Calculations on KBaSb [F$\bar{4}$3m] with DFT (LDA) (remark: doubtful) yield a static ε$_r$ of 9.6.